r2SCAN+rVV10 predicts that Br6GeMgRb2 in P-3m1 has a formation energy per atom of -1.49 eV atom⁻¹.